DFT results

Compound	Case	Functional	Remark	Ru 3d5/2 XPS peak position on a Fermi-referenced binding-energy scale calibrated with one measured line [eV]	Ru 3d5/2 CLS relative to the substrate component [eV]	Initial-state component of the Ru 3d5/2 binding energy shift with respect to the substrate line [eV]	Final-state component of the Ru 3d5/2 CLS (referenced to the substrate line) [eV]
0.25 ML O(hcp)/Ru(0001)-(2×2)	surface Ru atom (bonded to O and 9 Ru, and to C and F of the adsorbate; 1.0 Å below the adsorbate-free surface's top heavy atom) beside reacted CF2 (split into CF (on Ru) and F (on Ru)), θ = 0.99 nm⁻²	r2SCAN ΔSCF on r2SCAN+rVV10 geometries	its lab check passed, but had no case like this; other products may be lower	280.32	0.32	0.38	-0.06